{"compound": "orthorhombic TiSi", "space_group": "Pnma, no. 62", "system": "freestanding 2.93-nm-thick (100)-oriented thin film, [001] transport at 300 K, 36 atomic layers, two Ti-terminated surfaces with an as-cut outer Ti–Si interlayer distance of 0.86 Å", "method": "RPBE on rescaled r²SCAN geometries", "remark": "not checked against measurements", "width-normalized ballistic conductance at ΔE_F = -0.2 eV [G₀/nm]": 10.1, "width-normalized ballistic conductance at ΔE_F = -0.1 eV [G₀/nm]": 7.43, "width-normalized ballistic conductance at ΔE_F = +0.1 eV [G₀/nm]": 10.1, "width-normalized ballistic conductance at ΔE_F = +0.2 eV [G₀/nm]": 11.9}
{"compound": "orthorhombic NiSi", "space_group": "Pnma, no. 62", "system": "freestanding 1.17-nm-thick (010)-oriented thin film, slab of 7 atomic layers, ordered Cl adlayer (3.5 atoms/nm²) on the top surface, 300 K, transport along [001]", "method": "RPBE on rescaled r²SCAN geometries", "remark": "not checked against measurements", "width-normalized ballistic conductance at ΔE_F = -0.2 eV [G₀/nm]": 5.82, "width-normalized ballistic conductance at ΔE_F = -0.1 eV [G₀/nm]": 5.89, "width-normalized ballistic conductance at ΔE_F = +0.1 eV [G₀/nm]": 6.08, "width-normalized ballistic conductance at ΔE_F = +0.2 eV [G₀/nm]": 5.37}
{"compound": "Ni", "space_group": "Fm-3m", "system": "free-standing 1.73 nm thick (100) film, 10 atomic layers, 300 K, current along [001]", "method": "RPBE on rescaled PBEsol geometries", "remark": "not checked against measurements; a lower magnetic state may have been missed", "width-normalized ballistic conductance at ΔE_F = -0.2 eV [G₀/nm]": 33.0, "width-normalized ballistic conductance at ΔE_F = -0.1 eV [G₀/nm]": 34.0, "width-normalized ballistic conductance at ΔE_F = +0.1 eV [G₀/nm]": 33.9, "width-normalized ballistic conductance at ΔE_F = +0.2 eV [G₀/nm]": 28.1}
{"compound": "trigonal Pt₂Al₃", "space_group": "P3̄m1, no. 164", "system": "freestanding 0.42-nm-thick (011̄2)-oriented thin film, number of atomic layers: 6, T: 300 K, transport axis: [21̄1̄0]", "method": "PBEsol on rescaled r²SCAN geometries", "remark": "not checked against measurements", "width-normalized ballistic conductance at ΔE_F = -0.2 eV [G₀/nm]": 4.92, "width-normalized ballistic conductance at ΔE_F = -0.1 eV [G₀/nm]": 4.92, "width-normalized ballistic conductance at ΔE_F = +0.1 eV [G₀/nm]": 3.72, "width-normalized ballistic conductance at ΔE_F = +0.2 eV [G₀/nm]": 3.30}
{"compound": "Ta2N", "space_group": "P-3m1", "system": "free-standing 2.94 nm thick (0001) film, 18 atomic layers, both faces Ta-terminated and cut 1.26 Å above the next N layer, 300 K, current along [1-100]", "method": "PBEsol + non-self-consistent spin-orbit coupling on rescaled r²SCAN geometries", "remark": "not checked against measurements", "width-normalized ballistic conductance at ΔE_F = -0.2 eV [G₀/nm]": 22.1, "width-normalized ballistic conductance at ΔE_F = -0.1 eV [G₀/nm]": 19.8, "width-normalized ballistic conductance at ΔE_F = +0.1 eV [G₀/nm]": 20.4, "width-normalized ballistic conductance at ΔE_F = +0.2 eV [G₀/nm]": 20.9}
{"compound": "hexagonal TaN", "space_group": "P6̄m2, no. 187", "system": "freestanding 1.3-nm-thick (0001)-oriented thin film, 9 atomic layers, Ta-terminated on both sides, ordered H adlayer of 6.7 atoms/nm² on the top surface, T = 300 K, transport along [112̄0]", "method": "DFT (r2SCAN)", "remark": "not checked against measurements; a slightly lower magnetic state may exist", "width-normalized ballistic conductance at ΔE_F = -0.2 eV [G₀/nm]": 6.92, "width-normalized ballistic conductance at ΔE_F = -0.1 eV [G₀/nm]": 5.92, "width-normalized ballistic conductance at ΔE_F = +0.1 eV [G₀/nm]": 4.15, "width-normalized ballistic conductance at ΔE_F = +0.2 eV [G₀/nm]": 3.93}
{"compound": "Pt", "space_group": "Fm-3m", "system": "free-standing 1.13 nm thick (111) film, 5 atomic layers, with 7.5 H atoms/nm² adsorbed in an ordered layer on the top face, 300 K, current along [1-21]", "method": "RPBE on rescaled PBEsol geometries", "remark": "not checked against measurements", "ballistic conductance normalised to width [G₀/nm]": 23.8, "G_ballistic/A [×10¹⁵ S/m²]": 1.60, "ballistic conductance per unit area relative to bulk": 0.785, "electrical conductivity normalized to the bulk value for the same constant relaxation time": 0.557, "ballistic conductance ratio G/G_clean (same crystallographic direction)": 0.903}
{"compound": "Pt2Si", "space_group": "I4/mmm", "system": "free-standing 1.32 nm thick (101) film, 12 atomic layers, both faces Pt-terminated and cut 0.82 Å above the next Si layer, 300 K, current along [010]", "method": "PBEsol + non-self-consistent spin-orbit coupling on rescaled r²SCAN geometries", "remark": "not checked against measurements", "width-normalized ballistic conductance at ΔE_F = -0.2 eV [G₀/nm]": 6.10, "width-normalized ballistic conductance at ΔE_F = -0.1 eV [G₀/nm]": 5.82, "width-normalized ballistic conductance at ΔE_F = +0.1 eV [G₀/nm]": 7.49, "width-normalized ballistic conductance at ΔE_F = +0.2 eV [G₀/nm]": 7.17}